First-principles data

* monoclinic FePdSb4(001) slab [P21/c, No. 14], slab thickness = 9.6 Å: optB88-vdW density of states within about 0.2 eV of the Fermi level 0.525 states/eV per atom
* hexagonal Ni3In: HSE12s density of states within about 0.2 eV of the Fermi level 0.287 states/eV per atom, spin polarisation near the Fermi level -5.95 %, largest spin moment on one atom 0.914 μB
* rhombohedral Ni2Sn3(0001) slab [R-3c, No. 167], slab thickness = 10.9 Å: HSE density of states within about 0.2 eV of the Fermi level 0.457 states/eV per atom
* tetragonal Ag2CuSbSe4(100) slab [I-42m, No. 121], slab thickness = 11.5 Å: r²SCAN density of states within about 0.2 eV of the Fermi level 0.473 states/eV per atom